Simulation summary

Within r2SCAN, wolframite-type NiMoO4 (at p = 20 GPa) is found to have a net moment of 0.33 μB per atom.
Within PBEsol, HoSH (P-6m2) (on the lattice of HoSeH) is found to have a net moment of 1.32 μB per atom.
Within WC, Cu2 Ga1 S4 Ti1 (I-4, no. 82) is found to have a net moment of 0.12 μB per atom.
Within r2SCAN, Fe2Cu4Al5In3 (C2) is found to have a net moment of 0.26 μB per atom.
Br2 Cl1 V1 (Ama2, no. 40) (keeping the TiBr2Cl lattice) was studied in HSE06, where its net moment equals 0.50 μB per atom.
Within optPBE-vdW, LaYMnRh2 (Imm2) is found to have a net moment of 0.75 μB per atom.
Co2 Cu3 Ni6 Ru4 (C2/m, no. 12) (-2.25% uniaxial deformation along [010], cell otherwise fixed) was studied in HSE12 (remark: doubtful: the cell isn't fully relaxed), where its net moment equals 0.86 μB per atom.
Within PBEsol, As2 Cr3 O2 Pb2 (I-4m2, no. 119) (-2% (001) biaxial strain) is found to have a net moment of 0.37 μB per atom.
Mn2AlB2 MAB phase (uniaxial [001] strain of -2%) was studied in HSE06, where its net moment equals 0.20 μB per atom.
Within PBEsol+SOC, Al1 Ba1 O4 Pr1 (Fmm2, no. 42) is found to have a net moment of 0.28 μB per atom.
N2 Se1 U2 (P-3m1, no. 164) was studied in r2SCAN, where its net moment equals 0.80 μB per atom.
Within PBEsol+SOC, Co2 Ge2 U1 (I4/mmm, no. 139) (+0.8% (001) biaxial strain) (remark: doubtful: the cells may be in different spin or electronic states, so their differences needn't come from the stated change) is found to have a net moment of 0.23 μB per atom.
Fe1 Ir8 (I4/mmm, no. 139) was studied in PBEsol+SOC, where its net moment equals 0.18 μB per atom.
Co2Pt (Cmcm) (spins up-up-down-down) was studied in HSE06, where its net moment equals 0.00 μB per atom.
Hf4 S1 Se9 V1 (P3m1, no. 156) (keeping the Hf4ZrSSe9 lattice) was studied in r²SCAN+D3(BJ), where its net moment equals 0.07 μB per atom.
Fe6Ga2N (P4/mmm) (+2.4% biaxial strain in the (001) plane, other dimensions held) was studied in PBEsol, where its net moment equals 1.05 μB per atom.
Within PBEsol, D019 MoCo3 (P6_3/mmc, no. 194) (-0.5% (0001) biaxial strain) is found to have a net moment of 0.19 μB per atom.
As2 U1 (Pnma, no. 62) (+3.6% equibiaxial strain in (100), other strain components zero) was studied in PBEsol, where its net moment equals 0.67 μB per atom.
Ag2 Co6 Fe1 Ni1 (Amm2, no. 38) was studied in PBEsol, where its net moment equals 1.30 μB per atom.
Within BEEF-vdW, Co3 Ge1 Mn2 (P6_3/mmc, no. 194) is found to have a net moment of 1.76 μB per atom.
Within DD-PBE0, GdNbO4 (C2/c) (+3% biaxial strain in the (001) plane) is found to have a net moment of 1.17 μB per atom.
Within HSE06, Ir1 Mo1 O6 Ru1 (P-3m1, no. 164) (at p = 4 GPa) is found to have a net moment of 0.21 μB per atom.
Al3 Cu1 Ti2 (P6_3/mmc, no. 194) was studied in HSE06, where its net moment equals 0.31 μB per atom.
Ba1 Hf1 O6 Sr1 V1 (F-43m, no. 216) (FM) was studied in PBEsol, where its net moment equals 0.10 μB per atom.